Simulation summary

TiNb₂Mo₃(0 1 0) (space group Amm2), 4.6 Å thin film by HISS+SOC → E_vac − E_F 4.51 eV
Ga₂Al₂NP₃(11-20) (space group P3m1), 3.7 Å thin film by DFT (r2SCAN) → EA 3.42 eV
Pb₄Cd₂Se₅Te(10-10) (space group P-3m1), 3.7 Å thin film by LAK → EA 3.72 eV
In₂Al₃Sb₅(1 0 0) (space group I-4m2), 8.9 Å thin film by DFT (LDA) (remark: doubtful: it includes the strain energy of another functional's geometry) → γ_surf 0.62 J m-2